DFT results

According to PBEsol on r2SCAN+rVV10 geometries, Sc in place of Al paired with a vacancy of N at the 180° domain wall on (11-20) in wurtzite AlN (the armchair inversion boundary, charge +1, defect at (0.333, 0.667, 0) and (-0.333, 0.333, 0) of the non-polar parent's cell, one defect per 107 Å² of wall, wall moving held flat) (remark: not checked against measurements; uncorrected for its images' field, which can attract the wall) has a highest overall climb for the wall to pass the defect (easier direction) of 2.170 eV and a highest overall climb for the wall to pass the defect (harder direction) of 2.208 eV.

According to r2SCAN on r2SCAN+rVV10 geometries, Al_Zr–V_O complex at the 180° (010) domain wall in orthorhombic Pca2_1 ZrO<sub>2</sub> (with the tetragonal pattern reversed and the polar layers in register, which is locally Pbca, charge +1, defect at (0, 0, 0) and (0.25, -0.25, -0.25) of the non-polar parent's cell, 3-fold O site, one defect per 54 Å² of wall, wall moving with oxygen crossing the cation plane) (remark: not checked against measurements; the defect partly reverses its neighbours; a lower path may be missing; a well on the path isn't counted; uncorrected for its images' field, which can attract the wall) has a highest overall climb for the wall to pass the defect (easier direction) of 1.167 eV and a highest overall climb for the wall to pass the defect (harder direction) of 1.598 eV.

At the PBEsol on r2SCAN+rVV10 geometries level, Hf-site Y at the (011) head-to-tail 90° domain boundary in ferroelectric Pca21 HfO<sub>2</sub> (a twin that exchanges b and c, by the operation (a,c,b), charge -1, defect at (0.5, 0.5, 0) of the non-polar parent's cell, one defect per 74 Å² of wall, wall moving with oxygen staying in its cation tetrahedron) (remark: not checked against measurements; the periodic cell distorts the wall's potential step; the wall slides freely from some places; uncorrected for its images' field, which can attract the wall) shows a highest overall climb for the wall to pass the defect (easier direction) of 0.167 eV and a highest overall climb for the wall to pass the defect (harder direction) of 0.189 eV.

At the r2SCAN on r2SCAN+rVV10 geometries level, Al_Hf–V_O complex at the 180° (010) domain wall in orthorhombic Pca2_1 Hf<sub>0.5</sub>Zr<sub>0.5</sub>O<sub>2</sub> (with the tetragonal pattern reversed and the polar layers in register, which is locally Pbca, cations ordered in planes that alternate along c, charge +1, defect at (0, 0, 0) and (0.25, -0.25, -0.25) of the non-polar parent's cell, 3-fold O site, one defect per 53 Å² of wall, wall moving with oxygen crossing the cation plane) (remark: not checked against measurements; a well on the path isn't counted; uncorrected for its images' field, which can attract the wall) shows a highest overall climb for the wall to pass the defect (easier direction) of 0.982 eV and a highest overall climb for the wall to pass the defect (harder direction) of 1.662 eV.

According to r2SCAN+rVV10, Zr substituting for Ti at the head-to-tail 90° (101) domain wall in tetragonal PbTiO<sub>3</sub> (charge 0, defect at (0.5, 0.5, 0.5) of the non-polar parent's cell, one defect per 89 Å² of wall) (remark: not checked against measurements; a lower bound) has a highest overall climb for the wall to pass the defect (easier direction) of 0.162 eV, a highest overall climb for the wall to pass the defect (harder direction) of 0.163 eV and a barrier for the same area of wall without the defect of 0.043 eV.

At the r2SCAN on r2SCAN+rVV10 geometries level, a vacant O site at the 180° domain wall lying in the (010) plane of the polar o-phase (Pca2₁) of HfO<sub>2</sub> (with the tetragonal pattern kept and the polar layers in register, at -1% biaxial strain across the polar axis, charge +2, defect at (0.25, 0.75, 0.25) of the non-polar parent's cell, 3-fold O site, one defect per 53 Å² of wall, wall moving with oxygen staying in its cation tetrahedron) (remark: not checked against measurements; the wall slides freely from some places; uncorrected for its images' field, which can attract the wall) shows a highest overall climb for the wall to pass the defect (easier direction) of 0.806 eV and a highest overall climb for the wall to pass the defect (harder direction) of 0.827 eV.

At the r2SCAN+rVV10 level, Mg in place of Al paired with O in place of N at the 180° domain wall on (11-20) in wurtzite AlN (the armchair inversion boundary, charge 0, defect at (0.333, 0.667, 0) and (-0.333, 0.333, 0) of the non-polar parent's cell, one defect per 107 Å² of wall, wall moving held flat) (remark: not checked against measurements) shows a highest overall climb for the wall to pass the defect (easier direction) of 2.149 eV, a highest overall climb for the wall to pass the defect (harder direction) of 2.157 eV and a barrier for the same area of wall without the defect of 2.042 eV.

At the HSE06 on r2SCAN+rVV10 geometries level, Sc in place of Al paired with O in place of N at the 180° domain wall on (10-10) in wurtzite AlN (the zigzag inversion boundary IDB*, charge +1, defect at (0.333, 0.667, 0) and (-0.333, 0.333, 0) of the non-polar parent's cell, one defect per 93 Å² of wall, wall moving held flat) (remark: not checked against measurements; uncorrected for its images' field, which can attract the wall) shows a highest overall climb for the wall to pass the defect (easier direction) of 3.278 eV and a highest overall climb for the wall to pass the defect (harder direction) of 3.308 eV.